Q: What does r2SCAN give for B on Si's site next to interstitial F in diamond cubic Si [Fd-3m] (charge 0, C1 but nearly Cs symmetry, local vibrational mode: the 4th highest of 4, shared by the defect's B and F)?
A: The harmonic frequency is 588 cm-1, the harmonic vibrational frequency with the defect's ¹¹B replaced by ¹⁰B is 591 cm-1 and the harmonic frequency with one ²⁸Si atom 1.74 Å from the defect's F replaced by ³⁰Si is 586 cm-1.

Task: estimate the r²SCAN+rVV10 result for a gain peak (mostly the Si-H stretch of SiH2 bonded to two O; the lower in wavenumber of 2 such) in the infrared difference spectrum (after less before, reacting groups only, field normal to the surface, 20 cm-1 line width) of the step O-SiH2I* + H2O → O-SiH2(OH)* + HI (earlier: SiH2I2 binds at O-H and loses I as HI) on α-cristobalite SiO2(101) with 4.9 single silanols per nm² (1.6 nm² cell) (remark: such values missed their lab check in r2SCAN+rVV10; the product may have lower forms).
Answer: harmonic vibrational frequency 2248 cm-1